DFT results

hybrid DFT (HSE06) gives KP3O8 in C2/m, no. 12 a calculated energy band gap of 7.00 eV. DFT (r2SCAN) predicts that BiScSb2S3Te3 in Pm, no. 6 has a calculated energy band gap of 0.60 eV. DFT (PBEsol) gives an atomically thin sheet of NpTeO5 (remark: doubtful: the gap is so narrow that the bands may be crossed or inverted) a calculated energy band gap of 0.04 eV. DFT (PBEsol) predicts that Ni16RuCo in C2/m, no. 12 has a calculated energy band gap of 0.00 eV. hybrid DFT (HSE06) gives BiAu2AgCa4 in R-3m, no. 166 a calculated energy band gap of 0.00 eV. HISS predicts that Au2Ba3P4 in C2/m, no. 12 has a calculated energy band gap of 0.00 eV. evGW0@r2SCAN gives TaF3Br in C2/m a calculated energy band gap of 4.76 eV. r2SCAN+SOC predicts that Rh8HfAg3 in P3m1, no. 156 has a calculated energy band gap of 0.00 eV. hybrid DFT (HSE06) gives Sn2ZrO6 in P-31m, no. 162 a calculated energy band gap of 4.97 eV. DFT (r2SCAN) gives HfSTe in R-3m, no. 166 (remark: doubtful: the gap is so narrow that the bands may be crossed or inverted) a calculated energy band gap of 0.07 eV. BEEF-vdW predicts that Cu4AgPt3 in Pmm2, no. 25 (-3% uniaxial strain along [010], other dimensions held) has a calculated energy band gap of 0.00 eV. DFT (LDA) gives Cd3SnSe3Te in Amm2 (on the lattice of Pb3SnSe3Te) a calculated energy band gap of 0.00 eV. DFT (PBEsol) predicts that Au3Ag2MgCa in C2, no. 5 has a calculated energy band gap of 0.00 eV. HSE12s gives GaW2C in R-3m, no. 166 a calculated energy band gap of 0.00 eV. BEEF-vdW predicts that CuWBa2O6 in I4/mmm, no. 139 (+2% biaxial strain in the (001) plane) has a calculated energy band gap of 0.00 eV. DFT (PBEsol) predicts that Cd6S2SeTe3 in C2/m, no. 12 has a calculated energy band gap of 0.00 eV. MN12-SX gives Al2TeS4 in C2/m (on the lattice of In2TeS4) a calculated energy band gap of 2.26 eV. DFT (LDA) predicts that ordered In0.5Ga0.5As in P3m1, no. 156 (on the lattice of InGaP2) has a calculated energy band gap of 0.17 eV. Measurements on unstrained In0.5Ga0.5As (alloy, F-43m) find a band gap of 0.81 eV. hybrid DFT (HSE06) gives Au3PTe2S2 in Pc, no. 7 a calculated energy band gap of 0.95 eV. DD-r2SCANH gives C3H5NTe2 in P-1, no. 2 a calculated energy band gap of 3.50 eV. DD-r2SCANH gives MgRbSb in P4/nmm, no. 129 a calculated energy band gap of 2.05 eV. AM05 gives L10 IrTi a calculated energy band gap of 0.00 eV. Experiment gives IrTi (phase not stated) a band gap of 0 eV (a metal, no gap). HISS gives AlNi12P3 in P4/mmm, no. 123 (-1.6% biaxial strain in the (100) plane) a calculated energy band gap of 0.00 eV. hybrid DFT (HSE06) predicts that AuPrO3 in R-3c, no. 167 has a calculated energy band gap of 0.00 eV.